Simulation summary

Crystal; Case; Functional; Distance from the F atom to its nearest neighbour, La (charge -1) [Å]
cubic La2O3; F interstitial (F_i); r²SCAN; 2.49